We ran DFT (LDA) on Cd₃Al₂GaAs₃Se₃ (Cm) (remark: doubtful: it includes the strain energy of another functional's geometry) and found that its formation energy is -0.46 eV/atom.

When the Mg₃La₄Sc (110) surface (P4/mmm) (t_film = 13.7 Å) is calculated with DFT-HSE06, the DOS near E_F (about ±0.2 eV) is 0.961 states/eV per atom.